Simulation summary

## CsCuC2 [P4/mmm]
DFT (LDA) results
lowest optical phonon frequency at Γ (imaginary shown as negative): 18.88 cm⁻¹

## Cu4LiSc [F-43m]
PET-OMAD-S (machine-learned potential) results
lowest optical phonon frequency at Γ (imaginary shown as negative): 108.9 cm⁻¹

## Pb4S3Se2Zn [I4mm]
DFT-r2SCAN results
lowest optical phonon frequency at Γ (imaginary shown as negative): -114.6 cm⁻¹

## Ag2GeSSe2 [Imm2]
PET-MAD-S 1.6 (machine-learned potential) results
lowest optical phonon frequency at Γ (imaginary shown as negative): 28.90 cm⁻¹

## Al2LuSi2 [P-3m1]
DFT-PBEsol results
lowest optical phonon frequency at Γ (imaginary shown as negative): 157.0 cm⁻¹

## AsBaFe2P [I4mm]
DFT-PBEsol results
lowest optical phonon frequency at Γ (imaginary shown as negative): 101.1 cm⁻¹

## Be2Hg4TeSe5 [Cm], -4.5% biaxial strain in the (001) plane, other dimensions held
DFT-HSE06 results
lowest optical phonon frequency at Γ (imaginary shown as negative): 25.70 cm⁻¹

## Al2AsIn2N3 [Pm]
PET-MAD-S 1.6 (machine-learned potential) results
lowest optical phonon frequency at Γ (imaginary shown as negative): 67.86 cm⁻¹

## Sb2S2Se [R-3m], at 3 GPa
CHGNet 0.3.0+D3(BJ) (machine-learned potential) results
remark: doubtful: it relaxed to a cell whose proportions differ from the given one's by over 8%
lowest optical phonon frequency at Γ (imaginary shown as negative): 46.99 cm⁻¹

## F6IrLu [R-3]
BLYP results
lowest optical phonon frequency at Γ (imaginary shown as negative): 113.9 cm⁻¹

## O6RuSr2Zn [C2/m]
MACE-MPA-0 (machine-learned potential) results
lowest optical phonon frequency at Γ (imaginary shown as negative): 54.00 cm⁻¹

## KRbS4Sc2 [P-6m2]
DFT-r2SCAN results
lowest optical phonon frequency at Γ (imaginary shown as negative): 59.97 cm⁻¹
relative permittivity εr (electronic contribution, averaged over directions): 5.110
zero-frequency electronic refractive index (directional average): 2.261
ne − no: -0.327

## Ti6PtPd [Pm-3]
PET-OMAD-S (machine-learned potential) results
lowest optical phonon frequency at Γ (imaginary shown as negative): 127.5 cm⁻¹

## Cu3Ru [Cmmm]
PET-MAD-S 1.6 (machine-learned potential) results
lowest optical phonon frequency at Γ (imaginary shown as negative): 84.84 cm⁻¹

## Zn2BC2 [I4/mmm]
DFT-HSE06 results
lowest optical phonon frequency at Γ (imaginary shown as negative): 131.1 cm⁻¹

## Ni2SiO4 [Fd-3m], +1.6% biaxial strain in the (110) plane
DFT-r2SCAN results
lowest optical phonon frequency at Γ (imaginary shown as negative): 158.4 cm⁻¹

## Ca2Cl2S [P-3m1]
r2SCAN+D3(BJ) results
lowest optical phonon frequency at Γ (imaginary shown as negative): 94.92 cm⁻¹
300 K lattice thermal conductivity (LTC) transverse to the c axis: 7.622 W/(m K)

## BaK2Mo2O8 [R-3m], -2% [1-100] uniaxial strain
DFT-r2SCAN results
lowest optical phonon frequency at Γ (imaginary shown as negative): -26.46 cm⁻¹
relative permittivity εr (electronic contribution, averaged over directions): 2.956
zero-frequency electronic refractive index (directional average): 1.719

## KLuS2 [R-3m]
SOGGA results
lowest optical phonon frequency at Γ (imaginary shown as negative): 100.3 cm⁻¹

## AgCaClS [R-3m]
HSE06+D3 results
lowest optical phonon frequency at Γ (imaginary shown as negative): 53.33 cm⁻¹

## AlSc3Si2 [Immm]
optPBE-vdW results
lowest optical phonon frequency at Γ (imaginary shown as negative): 144.0 cm⁻¹

## Al4NP2Bi [Pmm2], on the lattice of Ga4NP2Bi
DFT-HSE06 results
lowest optical phonon frequency at Γ (imaginary shown as negative): 50.31 cm⁻¹

## C4NbTiW2 [Pmm2]
DFT-PBEsol results
lowest optical phonon frequency at Γ (imaginary shown as negative): 74.14 cm⁻¹

## MoPdTi4 [P4/mmm]
EAM (force field) results
lowest optical phonon frequency at Γ (imaginary shown as negative): 103.6 cm⁻¹